First-principles data

We ran rSCAN on H₂YGaO₄ [Pm] (remark: doubtful: it includes the strain energy of another functional's geometry) and found that its HYO₂–HGaO₂ mixing energy (Pmn21 endmembers as reference) is 74.92 meV per atom.